MgAu₄Zn₂In (R3̄m) was studied in r2SCAN meta-GGA, where its ratio of absorption cross-section to particle volume for a small sphere suspended in water at wavelengths of 400 to 700 nm equals 9.0 μm²/μm³ and its ratio of absorption cross-section to particle volume for a small sphere suspended in water at wavelengths of 700 to 1350 nm equals 2.4 μm²/μm³.
YRhAgAu (Pmmm) was studied in r2SCAN meta-GGA, where its ratio of absorption cross-section to particle volume for a small sphere suspended in water at wavelengths of 400 to 700 nm equals 12 μm²/μm³ and its ratio of absorption cross-section to particle volume for a small sphere suspended in water at wavelengths of 700 to 1350 nm equals 3.0 μm²/μm³.
SrZr3N4 (R-3m) was studied in r2SCAN meta-GGA, where its ratio of absorption cross-section to particle volume for a small sphere suspended in water at wavelengths of 400 to 700 nm equals 33 μm²/μm³ and its ratio of absorption cross-section to particle volume for a small sphere suspended in water at wavelengths of 700 to 1350 nm equals 8.3 μm²/μm³.
YB₆ (Pm3̄m) was studied in r2SCAN meta-GGA, where its ratio of absorption cross-section to particle volume for a small sphere suspended in water at wavelengths of 400 to 700 nm equals 11 μm²/μm³ and its ratio of absorption cross-section to particle volume for a small sphere suspended in water at wavelengths of 700 to 1350 nm equals 27 μm²/μm³.
Ca₂Mg₃Ga (Cm) was studied in r2SCAN meta-GGA, where its ratio of absorption cross-section to particle volume for a small sphere suspended in water at wavelengths of 400 to 700 nm equals 23 μm²/μm³ and its ratio of absorption cross-section to particle volume for a small sphere suspended in water at wavelengths of 700 to 1350 nm equals 3.6 μm²/μm³.
Within r2SCAN meta-GGA, La₅Mg₄Zn₄ (I4/m) is found to have a ratio of absorption cross-section to particle volume for a small sphere suspended in water at wavelengths of 400 to 700 nm of 20 μm²/μm³ and a ratio of absorption cross-section to particle volume for a small sphere suspended in water at wavelengths of 700 to 1350 nm of 4.8 μm²/μm³.
Cu₈TeS₅ (F4̄3m) was studied in r2SCAN meta-GGA, where its ratio of absorption cross-section to particle volume for a small sphere suspended in water at wavelengths of 400 to 700 nm equals 12 μm²/μm³ and its ratio of absorption cross-section to particle volume for a small sphere suspended in water at wavelengths of 700 to 1350 nm equals 24 μm²/μm³.
Within r2SCAN meta-GGA, La₃Ru (Cmcm) is found to have a ratio of absorption cross-section to particle volume for a small sphere suspended in water at wavelengths of 400 to 700 nm of 15 μm²/μm³ and a ratio of absorption cross-section to particle volume for a small sphere suspended in water at wavelengths of 700 to 1350 nm of 5.1 μm²/μm³.
Within r2SCAN+rVV10, Ca₂GaBi₄ (I4/mmm) is found to have a ratio of absorption cross-section to particle volume for a small sphere suspended in water at wavelengths of 400 to 700 nm of 17 μm²/μm³ and a ratio of absorption cross-section to particle volume for a small sphere suspended in water at wavelengths of 700 to 1350 nm of 2.7 μm²/μm³.
Within r2SCAN meta-GGA, Sc₂Zn₂In (P4/mbm) is found to have a ratio of absorption cross-section to particle volume for a small sphere suspended in water at wavelengths of 400 to 700 nm of 19 μm²/μm³ and a ratio of absorption cross-section to particle volume for a small sphere suspended in water at wavelengths of 700 to 1350 nm of 5.4 μm²/μm³.
Within r2SCAN+rVV10, Y₅BiTe₄ (I4/mmm) is found to have a ratio of absorption cross-section to particle volume for a small sphere suspended in water at wavelengths of 400 to 700 nm of 18 μm²/μm³ and a ratio of absorption cross-section to particle volume for a small sphere suspended in water at wavelengths of 700 to 1350 nm of 21 μm²/μm³.
YZr₂Ti₂ (P4/mbm) was studied in r2SCAN meta-GGA, where its ratio of absorption cross-section to particle volume for a small sphere suspended in water at wavelengths of 400 to 700 nm equals 13 μm²/μm³ and its ratio of absorption cross-section to particle volume for a small sphere suspended in water at wavelengths of 700 to 1350 nm equals 4.0 μm²/μm³.
MoPdPt (Pmmm) was studied in r2SCAN meta-GGA, where its ratio of absorption cross-section to particle volume for a small sphere suspended in water at wavelengths of 400 to 700 nm equals 7.3 μm²/μm³ and its ratio of absorption cross-section to particle volume for a small sphere suspended in water at wavelengths of 700 to 1350 nm equals 3.3 μm²/μm³.
Within r2SCAN meta-GGA, CoNiZn₂ (Cmmm) is found to have a ratio of absorption cross-section to particle volume for a small sphere suspended in water at wavelengths of 400 to 700 nm of 18 μm²/μm³ and a ratio of absorption cross-section to particle volume for a small sphere suspended in water at wavelengths of 700 to 1350 nm of 4.5 μm²/μm³.
LaIrAl (Pbcm) was studied in r2SCAN meta-GGA, where its ratio of absorption cross-section to particle volume for a small sphere suspended in water at wavelengths of 400 to 700 nm equals 14 μm²/μm³ and its ratio of absorption cross-section to particle volume for a small sphere suspended in water at wavelengths of 700 to 1350 nm equals 4.5 μm²/μm³.
Within r2SCAN meta-GGA, Y8CP3S4 (R-3m) is found to have a ratio of absorption cross-section to particle volume for a small sphere suspended in water at wavelengths of 400 to 700 nm of 11 μm²/μm³ and a ratio of absorption cross-section to particle volume for a small sphere suspended in water at wavelengths of 700 to 1350 nm of 24 μm²/μm³.
Ba₂CaLa (P4mm) was studied in r2SCAN meta-GGA, where its ratio of absorption cross-section to particle volume for a small sphere suspended in water at wavelengths of 400 to 700 nm equals 42 μm²/μm³ and its ratio of absorption cross-section to particle volume for a small sphere suspended in water at wavelengths of 700 to 1350 nm equals 7.7 μm²/μm³.
Within r2SCAN meta-GGA, BaCuZn₂ (R3̄m) is found to have a ratio of absorption cross-section to particle volume for a small sphere suspended in water at wavelengths of 400 to 700 nm of 34 μm²/μm³ and a ratio of absorption cross-section to particle volume for a small sphere suspended in water at wavelengths of 700 to 1350 nm of 5.6 μm²/μm³.
Within r2SCAN+rVV10, Ba₂Sn₄Bi₅ (C2/m) is found to have a ratio of absorption cross-section to particle volume for a small sphere suspended in water at wavelengths of 400 to 700 nm of 16 μm²/μm³ and a ratio of absorption cross-section to particle volume for a small sphere suspended in water at wavelengths of 700 to 1350 nm of 3.9 μm²/μm³.
BaRuZn2Ga (P4/mmm) was studied in r2SCAN meta-GGA, where its ratio of absorption cross-section to particle volume for a small sphere suspended in water at wavelengths of 400 to 700 nm equals 13 μm²/μm³ and its ratio of absorption cross-section to particle volume for a small sphere suspended in water at wavelengths of 700 to 1350 nm equals 12 μm²/μm³.
Nd2Zn17 (R-3m) was studied in r2SCAN meta-GGA, where its ratio of absorption cross-section to particle volume for a small sphere suspended in water at wavelengths of 400 to 700 nm equals 8.7 μm²/μm³ and its ratio of absorption cross-section to particle volume for a small sphere suspended in water at wavelengths of 700 to 1350 nm equals 4.2 μm²/μm³.
Within r2SCAN meta-GGA, NiAuBi₃ (C2/m) is found to have a ratio of absorption cross-section to particle volume for a small sphere suspended in water at wavelengths of 400 to 700 nm of 12 μm²/μm³ and a ratio of absorption cross-section to particle volume for a small sphere suspended in water at wavelengths of 700 to 1350 nm of 3.8 μm²/μm³.
Within r2SCAN meta-GGA, Zr₂FeNi₃ (R3̄m) is found to have a ratio of absorption cross-section to particle volume for a small sphere suspended in water at wavelengths of 400 to 700 nm of 12 μm²/μm³ and a ratio of absorption cross-section to particle volume for a small sphere suspended in water at wavelengths of 700 to 1350 nm of 4.0 μm²/μm³.
Ti4WIr3 (I4/mmm) was studied in r2SCAN meta-GGA, where its ratio of absorption cross-section to particle volume for a small sphere suspended in water at wavelengths of 400 to 700 nm equals 8.8 μm²/μm³ and its ratio of absorption cross-section to particle volume for a small sphere suspended in water at wavelengths of 700 to 1350 nm equals 2.9 μm²/μm³.
Within r2SCAN meta-GGA, Ca₂Ni₂Ga₃ (C2/m) is found to have a ratio of absorption cross-section to particle volume for a small sphere suspended in water at wavelengths of 400 to 700 nm of 20 μm²/μm³ and a ratio of absorption cross-section to particle volume for a small sphere suspended in water at wavelengths of 700 to 1350 nm of 7.1 μm²/μm³.
Within r2SCAN meta-GGA, Zr5Ga (Cmmm) is found to have a ratio of absorption cross-section to particle volume for a small sphere suspended in water at wavelengths of 400 to 700 nm of 14 μm²/μm³ and a ratio of absorption cross-section to particle volume for a small sphere suspended in water at wavelengths of 700 to 1350 nm of 3.9 μm²/μm³.
B20 MnSi (P213) was studied in r2SCAN meta-GGA, where its ratio of absorption cross-section to particle volume for a small sphere suspended in water at wavelengths of 400 to 700 nm equals 13 μm²/μm³ and its ratio of absorption cross-section to particle volume for a small sphere suspended in water at wavelengths of 700 to 1350 nm equals 5.5 μm²/μm³.
tetragonal TiBe₁₂ was studied in r2SCAN meta-GGA, where its ratio of absorption cross-section to particle volume for a small sphere suspended in water at wavelengths of 400 to 700 nm equals 16 μm²/μm³ and its ratio of absorption cross-section to particle volume for a small sphere suspended in water at wavelengths of 700 to 1350 nm equals 6.1 μm²/μm³.
Within r2SCAN meta-GGA, NiRh₃Al₄ (P4/mmm) is found to have a ratio of absorption cross-section to particle volume for a small sphere suspended in water at wavelengths of 400 to 700 nm of 20 μm²/μm³ and a ratio of absorption cross-section to particle volume for a small sphere suspended in water at wavelengths of 700 to 1350 nm of 6.9 μm²/μm³.
Rh₂InGa (P4/mmm) was studied in r2SCAN meta-GGA, where its ratio of absorption cross-section to particle volume for a small sphere suspended in water at wavelengths of 400 to 700 nm equals 18 μm²/μm³ and its ratio of absorption cross-section to particle volume for a small sphere suspended in water at wavelengths of 700 to 1350 nm equals 6.8 μm²/μm³.
Within r2SCAN+rVV10, Ba₃BiO (Pm3̄m) is found to have a ratio of absorption cross-section to particle volume for a small sphere suspended in water at wavelengths of 400 to 700 nm of 9.1 μm²/μm³ and a ratio of absorption cross-section to particle volume for a small sphere suspended in water at wavelengths of 700 to 1350 nm of 21 μm²/μm³.
Mg₃Ag₃In₂ (Pmmn) was studied in r2SCAN meta-GGA, where its ratio of absorption cross-section to particle volume for a small sphere suspended in water at wavelengths of 400 to 700 nm equals 7.5 μm²/μm³ and its ratio of absorption cross-section to particle volume for a small sphere suspended in water at wavelengths of 700 to 1350 nm equals 3.0 μm²/μm³.